Simulation summary

When the protonolysis reaction SnCl4(g) + PH3(g) → Sn(PH2)Cl3(g) + HCl(g) is calculated with ωB97X-D3(BJ), the internuclear separation of the reacting Sn–Cl bond in the first reactant is 2.28 Å, the first-reactant Mayer bond order for the Sn–Cl bond that undergoes reaction is 1.04, the q_Hirshfeld(Sn) in the first reactant is 0.56 e, the separation between the H and P atoms of the second reactant's reacting bond is 1.42 Å and the Mayer bond order of the second reactant's reacting hydrogen–phosphorus bond is 0.98.
We ran ωB97X-D3(BJ) on the product complex of the gas-phase ligand exchange SnCl2 + AlH(CH3)2 → SnHCl + Al(CH3)2Cl (singlet) and found that its distance between the Sn and Cl atoms whose bond is broken in the reaction is 2.58 Å, its Sn–Cl Mayer BO (bond cleaved in the reaction) is 0.53, its distance between the Al and H atoms whose bond is broken in the reaction is 3.50 Å, its Al–H Mayer BO (bond cleaved in the reaction) is 0.00, its d(Sn–H) for the bond formed by the reaction is 1.76 Å and its Mayer bond order of the Sn–H bond formed in the reaction is 0.95.